CuPt-type AgPd, Cu-for-Pd substitution (Cu_Pd), 1 in 16 by PET-MAD-S 1.6 (machine-learned potential) → energy of substitution 0.1 eV
tetragonal La4Ge2As (I-42d, tetragonal), Si-for-Ge substitution (Si_Ge), 1 in 8 by r2SCAN → energy of substitution 0.5 eV